Computed values

Task: estimate the HSE06 result for the Sc–H complex (Sc_Zr–H_i) in m-zirconia (charge +1, spin 1/2, about C1 symmetry, nucleus: O with 3 Zr at 2.02 to 2.24 Å, 2.77 Å from the atom with the most spin) (remark: a lower, rearranged state exists).
Answer: isotropic ¹⁷O hyperfine coupling a -8.40 MHz, axial ¹⁷O hyperfine coupling b (A∥ = a + 2b) -8.32 MHz, quadrupole coupling eQVzz/h of ¹⁷O -0.88 MHz, field-gradient asymmetry η 0.14, net spin on the atom (in its Voronoi cell) 0.047 electrons and net s spin on the atom (in its PAW sphere) 0.001 electrons

Q: What does PBEsol on HSE06 geometries give for the N–vacancy complex (N_O–V_Al) in theta-alumina (charge +1, spin 1/2, on the Al site with 4 O at a mean 1.77 Å and the O site with 3 Al at a mean 1.83 Å, about C1 symmetry, nucleus: O with 3 Al at 1.76 to 1.89 Å, 2.48 Å from the atom with the most spin)?
A: The isotropic ¹⁷O hyperfine coupling a is -5.26 MHz, the axial ¹⁷O hyperfine coupling b (A∥ = a + 2b) is -2.35 MHz, the quadrupole coupling eQVzz/h of ¹⁷O is 2.57 MHz and the net spin on the atom (in its Voronoi cell) is 0.013 electrons.

Task: estimate the DD-PBE0 on HSE06 geometries result for N on O's site next to N on O's site in HfO2 [Pca21] (charge +3, spin 1/2, on the O site with 3 Hf at a mean 2.10 Å and the O site with 4 Hf at a mean 2.18 Å, about C1 symmetry, nucleus: O with 3 Hf at 1.96 to 2.12 Å, 3.06 Å from the atom with the most spin) (remark: the electron may be partly the host's own).
Answer: isotropic ¹⁷O hyperfine coupling a -1.83 MHz, axial ¹⁷O hyperfine coupling b (A∥ = a + 2b) -3.90 MHz and net spin on the atom (in its Voronoi cell) 0.025 electrons